a free-standing (101) film of 6 cation layers cut from polar orthorhombic (Pca21) ZrO2, polar axis c, bare; r2SCAN+rVV10 (remark: the same calculation in HSE06 missed its lab check; it may have no barrier to the lower form; only metastable; the k-mesh can miss a band edge); bulk-based ionization potential (IP) of the positive polar face: 5.83 eV; ionisation energy from the bulk band edge (polarisation's negative face): 7.31 eV
AlHI* → AlI* + H* on Al/Ir-terminated IrAl(110); rev-vdW-DF2; Al-H separation at the saddle point for the dissociating bond: 2.92 Å; magnitude of the imaginary vibrational wavenumber at the saddle point, slab kept rigid: 379 1/cm; net charge on the adsorbate at the saddle point (Bader partitioning): 1.00 e; ZPE correction to Ea,fwd: -0.05 eV
adsorbed SiH₃F on Si/Ti-terminated Ti₅Si₃(0001); detailed balance with unit sticking on optB88-vdW//rev-vdW-DF2 (remark: the same calculation in rev-vdW-DF2 missed its lab check on binding energies; the program warned about an electronic state); base-10 logarithm of the desorption rate constant in s⁻¹ at 200 °C: -8.3; base-10 logarithm of the desorption rate constant in s⁻¹ at 300 °C: -3.9; base-10 logarithm of the desorption rate constant in s⁻¹ at 400 °C: -0.8
intermediate in the gas-phase exchange of ligands between AlH(CH₃)₂ and Al(C₂H₅)₃ to give AlH(C₂H₅)(CH₃) and Al(C₂H₅)₂(CH₃), singlet, with both the old and the new bonds; ωB97X-D3(BJ); Al-C distance (shorter bond that the reaction breaks): 2.12 Å; Al-C Mayer bond order (shorter bond that the reaction breaks): 0.58; Al-C distance (longer bond that the reaction breaks): 2.15 Å; Al-C Mayer bond order (longer bond that the reaction breaks): 0.54; Al-C bond distance (bond that forms during the reaction): 2.13 Å
hydroxylated w-ZnO(0001) with 5.6 bridging OH nm⁻², reaction O-H* + Hf(NMe2)4 → O-Hf(NMe2)3* + HNMe2 (Hf(NMe2)4 = tetrakis(dimethylamido)hafnium), 1.08 nm² cell; r2SCAN+rVV10 (remark: this method missed its lab check on barriers; crowded by its periodic images; includes a rearrangement of the surface; the polar slab has an unscreened field); activation barrier from the adsorbed state: 0.52 eV
B2 NiAl (Pm-3m), Y on Al's site; GGA-PBEsol (remark: not checked against measurements); principal value of the isotropic elastic dipole tensor, P (positive = expansive): 15.0 eV
zinc-blende Ge₀.₅Si₀.₅ (F4̄3m, No. 216), Mn-for-Ge substitution; r2SCAN with HSE06 band edges (remark: unreliable, as a larger cell changes the relaxation energy greatly; this method missed its lab check on levels); mean phonon energy ħω for hole capture at q = -1: 31 meV
C₂H₅* → CH₃* + CH₂* on N/Ti-terminated TiN(100); RPBE//rev-vdW-DF2; reaction barrier measured from the adsorbed reactant: 2.65 eV
thermal ALD of Rh on Rh(111) from RhCl3, then HI, then H2, doses: 10 Pa for 2 s then 100 Pa for 10 s then 100 Pa for 10 s, with 5 s purges; a mean-field microkinetic model on rev-vdW-DF2 (worse than guessing on published processes) (remark: this model missed its lab check; by-products leave only because the model's crowding weakens their binding; near this end, growth may be false, as a reactant would probably just condense); bottom of the ALD process temperature window, scan of 50–400 °C: 100 °C; maximum ALD window temperature in a 50–400 °C scan: 275 °C
polar orthorhombic HfO₂ (Pca2₁, No. 29), S interstitial, in the lowest form on its migration path; GGA-PBEsol (remark: a rival form or path lies close; not checked against measurements); minimum principal component of the elastic dipole tensor, charge state +2, Fermi level at the valence band maximum (positive for expansion): 5.0 eV; intermediate principal double-force moment of the defect (elastic dipole, positive = expansive), charge +2, Fermi level at the top of the valence band: 17.6 eV; elastic dipole tensor, max. principal value (q = +2, EF at VBM, > 0 for expansion): 31.8 eV
an adlayer of atomic C on Ru(10-15), 1.35 nm² cell; optB88-vdW//rev-vdW-DF2 (remark: the surface itself rearranges); average formation energy per adsorbate at a coverage of 8.9 nm⁻², relative to gas-phase CH₄ and H₂: 1.39 eV; average formation energy per adsorbate at a coverage of 12.6 nm⁻², relative to gas-phase CH₄ and H₂: 1.54 eV; average formation energy per adsorbate at a coverage of 13.3 nm⁻², relative to gas-phase CH₄ and H₂: 1.65 eV
diamond cubic Si (Fd3̄m, No. 227), O interstitial, in the lowest form on its migration path; r²SCAN (remark: a doubtful electronic state; this method missed its lab check); algebraically smallest eigenvalue of Pij, the elastic dipole tensor, in the 0 charge state (positive if the crystal expands): 2.4 eV; intermediate eigenvalue of the elastic dipole tensor in charge state 0 (positive for lattice expansion): 2.4 eV; largest principal value of the elastic dipole tensor in charge state 0 (positive for lattice expansion): 17.7 eV
cubic Cu₂O (Pn3̄m, No. 224), Ca-for-Cu substitution, in the growth that favours it most, with chemical potentials relative to the elements of -4.92 eV for Ca and 0 eV for Cu; r2SCAN with HSE06 band edges + a hydrogenic model with r2SCAN's band mass (remark: not converged with the cell's size; not checked against measurements); formation energy at the VBM for charge state 0: 2.78 eV
monoclinic CuAl (C2/m, No. 12), site-exchange disorder, long-range order parameter 0.00, where 1 is ordered and 0 random; r2SCAN on PBEsol geometries (remark: the lattice partly rebuilt itself on relaxing; a cell changed shape, which a film might not allow; not fully relaxed); approximate percentage of the projected density of states at EF on Al atoms: 28 %; approximate percentage of the projected density of states at EF on Cu atoms: 72 %
TMGa/Mo(110) (clean surface), coverage 0.89 per nm², reacted: split into GaCH3 (on Mo) and 2 × CH3 (on Mo), 2 Ga-C bonds opened; vdW-DF2 (remark: the same calculation in r2SCAN+rVV10 missed its lab check; other products may be lower); reactive chemisorption energy, gas-phase reference (negative = exothermic): -2.18 eV
detachment of CH₃C(CH₂)(CH₃)N from the W adatom of W(CH₃C(CH₂)(CH₃)N)* on W(110), with CH₃C(CH₂)(CH₃)N remaining on the surface; rev-vdW-DF2 (remark: this method missed its lab check; the saddle is mainly another motion than the bond's breaking); reaction barrier measured from the adsorbed reactant: 0.15 eV
adsorbed CH₃CCCCH₃ on Co/Si-terminated CoSi₂(110); rev-vdW-DF2 (remark: this method missed its lab check); formation energy ΔEf with respect to gaseous CH₄ and H₂: 4.87 eV
B-Ta₂O₅ (C2/c, No. 15), Si interstitial; HSE06 (remark: a lower state may be missing; this method missed its lab check on levels); 300 K emission peak width (FWHM) for capture of a VBM hole by the +3 charge state: 0.70 eV
wurtzite AlN with In on 16.7% of the cation sites, (0001) film at -3% biaxial strain, one quasi-random Al40In8N48 cell, single domain; r²SCAN (remark: not checked against measurements); elastic stiffness C11: 413 GPa; elastic stiffness C12: 174 GPa; elastic stiffness C13: 112 GPa; elastic stiffness C33: 435 GPa; elastic stiffness C44: 94 GPa
w-AlN:Sc with Sc at 50% of cation sites, (0001) film at -2% biaxial strain, one quasi-random Al24Sc24N48 cell, single domain; r2SCAN+rVV10 (remark: not checked against measurements); effective piezoelectric coefficient d33,f of a clamped film along the film normal: 17.39 pm/V
one platinum atom incorporated in gamma-phase TiAl at the aluminum lattice site 2.7 Å below the (110) surface terminated by aluminum, indices of the four-atom cell; rev-vdW-DF2; vertical position of Pt above the clean surface's outermost atoms: -2.80 Å; off-site relaxation distance of platinum: 0.07 Å; shortest Pt–Al distance: 2.69 Å; shortest Pt–Ti distance: 2.83 Å; Bader charge of the platinum atom: -2.63 e; largest shift in a host atom's position: 0.08 Å
bare Ru(0001) vs. a-SiO₂ (4.1 OH/nm²), initial uptake of tricarbonyl(trimethylenemethane)ruthenium after the inhibitor butanal (100 Pa; a layer with a one-molecule gap in each cell wherever it stays), precursor at 10 Pa; transition-state theory on r2SCAN+rVV10 (no better than guessing on published processes) (remark: this method missed its lab check on sticking probabilities; first steps on ideal surfaces, not a film's selectivity; one patch of a glass that a learned potential made; the reference surface relaxed to a lower form; the slab has a lower form; this approach missed its lab check on selectivity; uptake on Ru(0001) is rough); log10 of the uptake rate ratio of Ru(0001) to SiO₂ at 150 °C: 7.4
EtOH adsorbed on AlN(0001), with NH2 on three in four of the top Al atoms and NH3 on the rest, coverage 1.00 per nm², intact; r2SCAN+rVV10 (remark: the slab has an unscreened polarization field); minimum H-bond length, adsorbate O-H···N (H···acceptor distance): 1.91 Å; largest O-H bond length change upon adsorption: 0.021 Å
the reaction NH2* + NH* → NH3* + N* on N-terminated ε-TaN(10-11); harmonic transition-state theory on RPBE//rev-vdW-DF2; common logarithm of the rate constant of the forward reaction in s⁻¹ per site, at 200 °C and unit coverages: -0.9; common logarithm of the rate constant of the forward reaction in s⁻¹ per site, at 300 °C and unit coverages: 1.5; common logarithm of the rate constant of the forward reaction in s⁻¹ per site, at 400 °C and unit coverages: 3.2; log₁₀(k_−1/s⁻¹), reverse step, per site with θ = 1 for each reacting adsorbate, T = 300 °C: 9.8
ionizing collision of an electron with a free AsOF molecule producing AsF + O⁺ + 2e; PBE0-D3(BJ)//ωB97X-D3(BJ) (remark: not checked against measurements); thermodynamic threshold energy at 0 K: 19.13 eV
an extra Cd atom in amorphous InGaZnO4, charge +2, Fermi level at mid-gap, mean over cells' lowest sites; r2SCAN+rVV10 on r2SCAN geometries (remark: not checked against measurements; a learned potential made the glass; the glass settled further in some cells); formation energy with μ_Cd = E(bulk Cd): -2.27 eV; solution energy with a gas-phase Cd atom as reference: -3.61 eV
6-atom Ag cluster on α-SiO₂(101) (cristobalite) with a surface F density of 4.9 nm⁻², unreacted with the surface; rev-vdW-DF2 (remark: the same calculation in r2SCAN+rVV10 missed its lab check); energy of the heaped or upright form less the flat-lying form: 0.20 eV
ionizing collision of an electron with a free CH₂ClI molecule producing CH₂Cl + I⁺ + 2e; PBE0-D3(BJ)//ωB97X-D3(BJ); thermodynamic threshold energy at 0 K: 12.42 eV
amorphous InGaO_x (In/Ga = 1/5), 19 non-hydroxyl O atoms (those within 4 Å of the defect) at an O vacancy holding two H (charge +2; as one H on metal and a hydroxyl; the missing O was bonded to 3 Ga; nearest metals Ga at 2.0 Å, Ga at 2.2 Å, Ga at 2.6 Å, Ga at 3.2 Å and Ga at 3.4 Å); r²SCAN (remark: not checked against measurements; a learned potential made the glass; without the cell's charged background, about 0.2 eV higher per unit of positive charge); initial-state contribution to the mean oxygen 1s binding-energy shift from the same atoms in the absence of the defect: 0.15 eV
SiF2I adsorbed on Si-terminated Mo5Si3(110); rev-vdW-DF2; net atoms-in-molecules (AIM) charge of the adsorbate: -0.30 e; work function change upon adsorption at one adsorbate per 1.01 nm²: 0.33 eV; highest adsorbate normal-mode frequency (harmonic approximation): 825 1/cm
SiFI adsorbed on Si-terminated C49-TiSi2(021) (axes a < c < b); RPBE//rev-vdW-DF2 (remark: the same calculation in rev-vdW-DF2 missed its lab check); ΔE_form (ref. HF(g), SiH₄(g), HI(g), H₂(g)): -1.98 eV
non-crystalline Al₂O₃ with 7.2 surface OH groups per square nanometer, reaction Ru(tmm)(CO)3 → Ru(tmm)(CO)2* + CO (Ru(tmm)(CO)3 = tricarbonyl(trimethylenemethane)ruthenium) at a full inhibitor layer of (dimethylamino)trimethylsilane (bound by SiMe3(NMe2) + H* → SiC3H9* + C2H7N; 2.7 per nm²), 1.11 nm² cell, gas at 10 Pa; transition-state theory on HSE06-D3(BJ)//r2SCAN+rVV10 (remark: not checked against measurements; a higher saddle may lie on the way; from a constrained structure, not a true saddle; one patch of a glass that a learned potential made; the slab has a lower form; with estimated vibrations); Arrhenius activation energy of the reaction from the adsorbed state at 250 °C: 3.30 eV; log10 k_fwd (k_fwd in s⁻¹, adsorbed reactant) at 250 °C: -18.4; lg of the reactive collision probability at the surface at 250 °C: -30.3